Simulation summary

We ran MACE-MPA-0 (machine-learned potential) on RuCo6 (#12) and found that its lowest ω_opt(Γ) (< 0 if imaginary) is 131.6 cm⁻¹. When LaAu4Ga3 (#123) is calculated with HSE06, the lowest ω_opt(Γ) (< 0 if imaginary) is 28.54 cm⁻¹. We ran optB88-vdW on Mg2Si (Fm-3m) (+0.8% uniaxial strain along [111]) and found that its lowest ω_opt(Γ) (< 0 if imaginary) is 253.8 cm⁻¹. We ran MACE-MPA-0 (machine-learned potential) on MnCoNi4 (Pmmm) and found that its lowest ω_opt(Γ) (< 0 if imaginary) is 99.19 cm⁻¹. We ran PET-OMat-S (machine-learned potential) on AgCu8 (#148) and found that its lowest ω_opt(Γ) (< 0 if imaginary) is 82.39 cm⁻¹. We ran SevenNet-0 (machine-learned potential) on ZnIrF6 (#148) and found that its lowest ω_opt(Γ) (< 0 if imaginary) is 110.6 cm⁻¹. When TlNiAlF6 (P312) is calculated with PBEsol, the lowest ω_opt(Γ) (< 0 if imaginary) is 54.81 cm⁻¹. When CrFeB4 (#191) is calculated with PET-OMat-S (machine-learned potential), the lowest ω_opt(Γ) (< 0 if imaginary) is 38.76 cm⁻¹. When Sr2PdGa3 (#69) is calculated with PET-MAD-S 1.6 (machine-learned potential), the lowest ω_opt(Γ) (< 0 if imaginary) is 56.75 cm⁻¹. When hcp Ru is calculated with r2SCAN, the lowest ω_opt(Γ) (< 0 if imaginary) is 198.1 cm⁻¹. We ran MACE-MPA-0 (machine-learned potential) on CsErO2 (#166) and found that its lowest ω_opt(Γ) (< 0 if imaginary) is 44.00 cm⁻¹. When Ba2CaTe3 (#164) is calculated with SevenNet-0+D3(BJ) (machine-learned potential), the lowest ω_opt(Γ) (< 0 if imaginary) is 53.20 cm⁻¹.